Computed values

Within r²SCAN, Ni at the fcc Cu Σ27(115)[1-10] symmetric tilt grain boundary (areal solute density 1/1.00 nm⁻²) (remark: this method missed its lab check) is found to have a solute segregation energy to the lowest-energy site from a substitutional site in bulk Cu (negative if bound) of -0.03 eV.